DFT results

compound  space group  functional  E_form [eV atom⁻¹]
Mg7In  Fm-3m  AM05  -0.04